Computed values

Ba2UN3 in C2/c, gap: HSE06, wavelength: 193, period: 100, width: 30, height: 150 / r2SCAN, with independent particles / refractive index n of the film at 193 nm 2.15 / Im(ñ) of the film at 193 nm 1.23
La7Sn3N2 in Cmmm, gap: HSE06, wavelength: 193, period: 100, width: 30, height: 150 / r2SCAN, with independent particles / refractive index n of the film at 193 nm 1.02 / Im(ñ) of the film at 193 nm 1.90
Ba₂HfTiO₆ in Fm3̄m, gap: G0W0, wavelength: 193, period: 100, width: 30, height: 150 / r2SCAN with the gap of G0W0@r2SCAN, with independent particles / refractive index n of the film at 193 nm 1.81 / Im(ñ) of the film at 193 nm 0.73
Pr2MgFeO6 in C2/m, gap: own, wavelength: 193, period: 100, width: 30, height: 150 / r2SCAN, with independent particles / refractive index n of the film at 193 nm 2.54 / Im(ñ) of the film at 193 nm 0.53